Simulation summary

## HfV8MoW2 [P3m1]
LDA results
remark: doubtful: it includes the strain energy of another functional's geometry
energy of mixing from HfV8W3 and HfV8Mo3 in the P3m1 structure: 0.170 meV/atom